DFT results

1. BaZn2(AsO4)2 (P21/c), F on O's site, site 4e at 0.44 0.64 0.62, in the growth that favours it most: r2SCAN with HSE06 band edges defect formation energy with E_F halfway between the VBM and CBM 0.75 eV
2. Ba₃Al₄O₉ (P-1, No. 2), Al interstitial (Alᵢ), at the allowed chemical potentials that minimize its formation energy: r2SCAN with HSE06 band edges (remark: further charges may be stable) defect formation energy with E_F halfway between the VBM and CBM 0.61 eV
3. La₂Zn₂O₅ (Pnma, No. 62), N at the O position (N_O), 4c site at fractional coordinates (0.4, 0.25, 0.88), growth optimized for forming this defect: r2SCAN with HSE06 band edges (remark: further charges may be stable) defect formation energy with E_F halfway between the VBM and CBM 1.60 eV
4. MgCoBO₄ (Pnma, No. 62), antisite Mg on the Co sublattice (Mg_Co), at the allowed chemical potentials that minimize its formation energy: r2SCAN with HSE06 band edges (remark: further charges may be stable) defect formation energy with E_F halfway between the VBM and CBM 0.74 eV
5. Sr2SmSbO6 (P21/c), W on Sb's site, in the growth that favours it most: r2SCAN with HSE06 band edges (remark: further charges may be stable) defect formation energy with E_F halfway between the VBM and CBM -0.22 eV
6. Ba₅Ta₄O₁₅ (P-3m1, No. 164), Ba interstitial (Baᵢ), at the allowed chemical potentials that minimize its formation energy: r2SCAN with HSE06 band edges defect formation energy with E_F halfway between the VBM and CBM 1.88 eV
7. monoclinic hafnia, Ce at the Hf position (Ce_Hf), at the allowed chemical potentials that minimize its formation energy: r2SCAN with HSE06 band edges (remark: further charges may be stable) defect formation energy with E_F halfway between the VBM and CBM 0.94 eV
8. BaHf₂O₅ (C2/m, No. 12), Pr at the Ba position (Pr_Ba), Wyckoff 4i, x = 0.15, y = 0, z = 0.5, growth conditions giving the defect its lowest formation energy: r2SCAN with HSE06 band edges (remark: further charges may be stable) defect formation energy with E_F halfway between the VBM and CBM -1.40 eV
9. TiSn₉O₂₀ (C2/m, No. 12), Sb at the Sn position (Sb_Sn), Wyckoff 4i, x = 0.4, y = 0, z = 0.9, growth conditions giving the defect its lowest formation energy: r2SCAN with HSE06 band edges defect formation energy with E_F halfway between the VBM and CBM -1.23 eV
10. Cu2HgO4 (I41/a), La on Hg's site, in equilibrium with the phases into which the crystal would decompose: r2SCAN with HSE06 band edges (remark: further charges may be stable) defect formation energy with E_F halfway between the VBM and CBM -0.63 eV
11. LaBiCu2O2Se2 (P4mm), F on O's site, in the growth that favours it most: r2SCAN with HSE06 band edges defect formation energy with E_F halfway between the VBM and CBM 0.95 eV
12. SrZr4(AsO4)6 (R-3), Al on Zr's site, site 6c at 0 0 0.15, in the growth that favours it most: r2SCAN with HSE06 band edges (remark: further charges may be stable) defect formation energy with E_F halfway between the VBM and CBM 0.65 eV